First-principles data

| compound | case | theory | remark | intensity-weighted centroid of the harmonic frequencies [cm⁻¹] |
|---|---|---|---|---|
| hydroxylated α-cristobalite SiO₂(101) (single silanols, 4.9 OH/nm²) | band of the rock of CH3 bonded to C (mixed with the twist of CH2 bonded to C and Zn; 2 modes per cell) at the reacting site after the step Hf-O-H* + ZnEt2 → Hf-O-ZnEt* + C2H6 (earlier: HfCl4 binds at O-H and loses Cl as HCl, then H2O replaces the grafted group's Cl with OH, releasing HCl (three times)), 1.6 nm² cell | DFT (PBEsol) | such values missed their lab check in r2SCAN+rVV10; another conformer than in r2SCAN+rVV10; the product may have lower forms | 914 |